First-principles data

At the rev-vdW-DF2 level, SiH3SiH2SiH2 adsorbed on Co/Si-terminated CoSi(100) precovered with 2.6 acac per nm² (1.56 nm² cell, acac: acetylacetonate) shows a shortest Si–Co bond length between adsorbate and surface of 2.26 Å, a shortest Si-Si bond length at the adsorbate/surface interface of 2.44 Å, a shortest H–Co bond length between adsorbate and surface of 1.52 Å, a longest silicon-hydrogen bond length in the adsorbate of 1.86 Å and a longest Si–Si bond in the adsorbed species of 2.62 Å.